PtSrGe₃ (I4mm) by r²SCAN → formation energy -0.66 eV per atom
Ir₃Mn₂Ge (P6₃/mmc) by HSE06 (remark: not the ground state) → formation energy -0.31 eV per atom
C18H22P2O4 (P-1) by r²SCAN+D3(BJ) → formation energy -0.25 eV per atom
SnSiO₄ (P4₁22) by HSE06 → formation energy -2.09 eV per atom
Cu2Ge (Pnma) by r²SCAN+rVV10 (remark: doubtful: it includes the strain energy of another functional's geometry) → formation energy 0.10 eV per atom
CuRu₂Hf (P4/mmm) by HSE06 (remark: doubtful: it includes the strain energy of another functional's geometry) → formation energy -0.26 eV per atom
In₂AgCu₂Pd₃ (R3m) by optB88-vdW (remark: doubtful: it includes the strain energy of another functional's geometry) → formation energy -0.21 eV per atom
Rh₃ReCa₂ (R-3m) by LDA (remark: doubtful: it includes the strain energy of another functional's geometry) → formation energy -0.31 eV per atom
CoSn2 (Fddd) by r²SCAN (remark: doubtful: it includes the strain energy of another functional's geometry) → formation energy 0.13 eV per atom
CoMnGe (I4mm) by r²SCAN (remark: doubtful: it relaxed to a cell whose proportions differ from the given one's by over 8%) → formation energy -0.09 eV per atom
BaBi2 (C2/m) by PBEsol → formation energy -0.63 eV per atom
NiFe₅Mn₂ (P4mm) by MACE-MPA-0 (machine-learned potential) → formation energy 0.06 eV per atom
PtTiSi (Pnma) by r²SCAN → formation energy -1.08 eV per atom
HgCd₂SSe₂ (Cmc2₁) by SCAN (remark: doubtful: it includes the strain energy of another functional's geometry) → formation energy -0.53 eV per atom
In₇Pd₂Y₃ (R-3m) by MACE-MPA-0 (machine-learned potential) → formation energy -0.43 eV per atom
UAuSb2 (P4/nmm) by PET-OMat-S (machine-learned potential) (remark: not the ground state) → formation energy -0.28 eV per atom
FeHf₂Si (I-4m2) by r²SCAN (remark: doubtful: the cells may be in different spin or electronic states, so their differences needn't come from the stated change) → formation energy -0.44 eV per atom
Al₅Cu₂Ni₂Ir (P4mm) by PBEsol → formation energy -0.54 eV per atom
MnCaF₆ (R-3) by HSE06 (remark: doubtful: it relaxed to a cell whose proportions differ from the given one's by over 8%) → formation energy -3.08 eV per atom
WSnS₃Se (R3m) by HSE06+D3(BJ) → formation energy -0.47 eV per atom
Sn3Ge7Pb2 (Cm) by PBEsol → formation energy 0.16 eV per atom
GaRu₃ (Fm-3m) by BEEF-vdW → formation energy 0.08 eV per atom
In₅CuCo₄ (P4/mmm) by MS-PBEl (remark: doubtful: it includes the strain energy of another functional's geometry) → formation energy 0.11 eV per atom
Ga2AlN3 (C222) by PBEsol → formation energy -0.91 eV per atom
HfLi₂Br₆ (P-31m) by rev-vdW-DF2 → formation energy -1.75 eV per atom
BaZnGa2 (Cmcm) by LDA (remark: doubtful: it includes the strain energy of another functional's geometry) → formation energy -0.36 eV per atom
In3AsSb2 (Cm) by r²SCAN (remark: doubtful: it includes the strain energy of another functional's geometry) → formation energy -0.03 eV per atom
BiTe₂Br₄ (P-1) by PBEsol+D3(BJ) (remark: doubtful: it includes the strain energy of another functional's geometry) → formation energy -0.63 eV per atom
tin monocarbide (P3m1) by PET-OMat-S (machine-learned potential) → formation energy 1.20 eV per atom
HgAg₂GeTe₂S₂ (C2) by vdW-DF3-opt2 (remark: doubtful: it includes the strain energy of another functional's geometry) → formation energy -0.14 eV per atom
Rh₄Pt (I4/m) by vdW-DF3-opt2 → formation energy -0.02 eV per atom
AgNi₇ (Fm-3m) by r²SCAN+rVV10 → formation energy 0.18 eV per atom